DFT results

pyrochlore gadolinium ruthenate, (111) surface plane by DFT-r2SCAN (remark: may be polar) → surface formation energy 1.2 J/m²
BaPd2S4 in P21/m, (001) surface by DFT-r2SCAN (remark: may be polar) → surface formation energy 0.7 J/m²
triclinic Cu2InAlSeS3 in P1, No. 1, (10-1) surface plane by DFT-r2SCAN → surface formation energy 0.5 J/m²
orthorhombic TaCoP (tantalum cobalt phosphide) in Pnma, No. 62, (012) surface plane by DFT-r2SCAN → surface formation energy 2.3 J/m²
orthorhombic Ca2Y2O5 (calcium yttrium oxide) in Cmce, No. 64, (110) surface plane by DFT-r2SCAN (remark: may be polar) → surface formation energy 1.5 J/m²
tetragonal ZrW4O12 (zirconium tungsten oxide) in I4/mmm, No. 139, (110) surface plane by r2SCAN+rVV10 → surface formation energy 1.6 J/m²
hexagonal perovskite Ba3MgIr2O9, (10-12) surface plane by DFT-r2SCAN → surface formation energy 1.1 J/m²
monoclinic CuGa3As2Te2 in C2, No. 5, (11-1) surface plane by r2SCAN+rVV10 (remark: may be polar) → surface formation energy 0.7 J/m²
chalcopyrite ZnGeP2 in I-42d, (102) surface by r2SCAN+rVV10 → surface formation energy 1.1 J/m²
cubic intermetallic V3Zn in Pm-3n, No. 223, (111) surface plane by DFT-PBEsol → surface formation energy 2.5 J/m²
trigonal Hg4SeS3 in P3221, No. 154, (11-20) surface plane by r2SCAN+rVV10 → surface formation energy 0.4 J/m²
cubic Cu4(SO4)Te in P213, No. 198, (201) surface plane by DFT-r2SCAN → surface formation energy 0.4 J/m²
cubic intermetallic HfRe in Pm-3m, No. 221, (111) surface plane by DFT-r2SCAN → surface formation energy 2.9 J/m²
cubic intermetallic Ti2Ni in Fd-3m, No. 227, (311) surface plane by DFT-r2SCAN → surface formation energy 2.2 J/m²
Ti4BN2 in Cmcm, (130) surface by DFT-r2SCAN → surface formation energy 2.1 J/m²
hexagonal Zr5Si3N in P63/mcm, No. 193, (10-12) surface plane by DFT-r2SCAN → surface formation energy 2.0 J/m²